Relaxed structures from a DFT study of these cases:
- cleavage on the (100) plane of CuBe (Pm-3m)
- the (100) surface of CuBe (Pm-3m); cut between atomic planes 1.34 Å apart, with Cu outermost on one side and Be on the other

They can include metastable forms, forms that only their symmetry keeps from distorting, and reference structures, such as a clean host or a free molecule. Many lattices were held, and may come from another functional. Learned potentials proposed many of the starting structures, and made any amorphous part.

The crystal (CuBe), relaxed in r2SCAN with the lattice free:
{"group": "Pm-3m", "cell": {"a": 2.672}, "sites": [["Be", "1b", 0.5, 0.5, 0.5], ["Cu", "1a", 0, 0, 0]]}

A slab (6 Be and 6 Cu atoms), relaxed in r2SCAN with the first 4 atoms held:
12
Lattice="2.6718 0 0 0 2.6718 0 0 0 27.2" pbc="T T F"
Be 1.335 1.336 11.594
Cu 2.671 0 12.93
Be 1.335 1.336 14.265
Cu 2.671 0 15.601
Be 1.335 1.332 6.447
Cu 2.671 2.668 7.571
Be 1.335 1.333 8.932
Cu 2.671 2.67 10.27
Be 1.335 1.337 16.933
Cu 2.671 0.003 18.24
Be 1.335 1.337 19.61
Cu 2.671 0.001 20.89

The crystal (CuBe), relaxed in PBEsol with the lattice free:
{"group": "Pm-3m", "cell": {"a": 2.665}, "sites": [["Be", "1b", 0.5, 0.5, 0.5], ["Cu", "1a", 0, 0, 0]]}

The crystal (CuBe), relaxed in RPBE with the lattice free:
{"group": "Pm-3m", "cell": {"a": 2.72}, "sites": [["Be", "1b", 0.5, 0.5, 0.5], ["Cu", "1a", 0, 0, 0]]}
